* Nb3Mo [Fm-3m]: r2SCAN (remark: doubtful: it includes the strain energy of another functional's geometry) enthalpy of mixing ΔH_mix with respect to pure Im-3m molybdenum and Im-3m niobium -56.78 meV atom⁻¹